First-principles data

compound  space group  system  functional  remark  result  expt.
dinickel silicide (Ni2Si)  Pnma  (110) face, outer planes as cut: Ni/Ni/Si/Si at depths of 0.0/0.4/0.5/0.7 Å, axes: 5.0 × 3.7 × 7.0 Å  r2SCAN+rVV10//rev-vdW-DF2  not checked against measurements  work function Φ 4.88 eV  Ni2Si (Pnma): work function 4.79 eV (polycrystal)
Cu(111) with Mg in a quarter of its top layer  -  -  PBEsol  the added element's arrangement is assumed  work function Φ 3.96 eV  -
TiC(100) (clean surface)  -  -  RPBE on r2SCAN+rVV10 geometries  -  work function Φ 4.20 eV  -
rhodium aluminide (RhAl)  Pm-3m  (100) face, slab thickness 17.9 Å, surface cell 1×1, ions relaxed, plane spacing d = 1.49 Å at the cut, as-cut terminations Al and Rh  r2SCAN  r2SCAN probably overstates the clean faces' magnetism  work function Φ (on the side cut with Al outermost) 4.07 eV; work function Φ (on the side cut with Rh outermost) 4.19 eV  -
CuAl2  I4/mcm  (001) surface, outer planes as cut: Cu2/Al4/Cu2/Al4 at depths of 0.0/1.2/2.4/3.7 Å, axes: 6.0 × 6.0 × 4.9 Å  optB88-vdW//rev-vdW-DF2  not checked against measurements  work function Φ 4.56 eV  -
ScSi  Cmcm  (021) surface, outer planes as cut: Sc/Si/Si/Sc at depths of 0.0/1.1/1.6/2.8 Å, axes: 4.0 × 9.9 × 3.7 Å  r2SCAN+rVV10//rev-vdW-DF2  not checked against measurements  work function Φ 2.39 eV  -
pentatitanium trisilicide (Ti5Si3)  P63/mcm  (10-10) face, outer planes as cut: Ti2/Si2/Si2/Ti2 at depths of 0.0/0.4/1.8/2.1 Å  r2SCAN+rVV10//rev-vdW-DF2  not checked against measurements  work function Φ 3.90 eV  Ti5Si3 (P63/mcm): work function 3.71 eV
ZrSi2  Cmcm  (021) surface, outer planes as cut: Si/Zr/Zr/Si at depths of 0.0/0.7/0.9/1.6 Å, axes: 3.7 × 14.8 × 3.7 Å  rev-vdW-DF2  not checked against measurements  work function Φ 4.11 eV  ZrSi2 (Cmcm): work function 3.8 eV (298 K)